PBEsol gives Sr9In5 in P4/mmm a ρ of 4.28 g/cm³ and a Fermi-level density of states of 0.79 per eV per atom.
HSE06 predicts that ordered GeTe0.75S0.25 in R3m has a magnetization M of 0.00 μB per atom.
r²SCAN+rVV10 gives TlFeS2 in I-4m2 a conduction-band density of states effective mass of 1.78 m0, a lightest principal electron mass of 1.17 m0, a heaviest principal electron mass of 7.37 m0, a vertical energy gap from the conduction band edge to the next band up of 0.21 eV, a hole DOS mass of 2.81 m0 and a hole effective mass in the lightest direction of 0.76 m0.
HSE06, of the electrons alone, at long wavelengths gives PbSb2O6-type CaSb2O6 in P-31m a birefringence magnitude of 0.173 and a refractive index n of 1.790.
r2SCAN predicts that Ca4I3Cl5 in R3 has a computed band gap E_g of 4.87 eV.
r²SCAN+rVV10 gives Ca3Al2As4 in Pnnm a highest hole effective mass in any crystal direction of 0.71 m0, a separation ΔE between the top valence band and the next lower band at the hole band edge of 0.01 eV, a minimum interband spacing to the next-higher band over near-edge electron states of 0.02 eV, a minimum splitting between the top two valence bands near the VBM of 0.00 eV, an energy of the lowest opposite-spin conduction state above the conduction band minimum of 0.00 eV and an energy separation between the VBM and the opposite-spin valence band edge of 0.00 eV.
r2SCAN gives La2Ni2I in P-6m2 a formation energy of -0.78 eV atom⁻¹.
r2SCAN predicts that PtGaAl in P4/nmm has a volume of 17.2 Å³/atom.
r2SCAN gives Sr2MgCd2 in C2/m a formation energy of -0.11 eV atom⁻¹.
HSE06 predicts that BaCeO3 in Pnma has a computed band gap E_g of 4.13 eV. Experimentally, BaCeO3 (Pnma) has a band gap of 3.2 eV (perovskite).
r²SCAN+rVV10 gives BaAs2 in P21/c a computed Kane energy at the minimum direct band gap of 0.34 eV.
r²SCAN, for the best-conducting or the mean polarisation gives cubic BaOsO3 an energy of the first plasmon for the polarisation of highest conductivity or averaged over polarisations of 1.71 eV.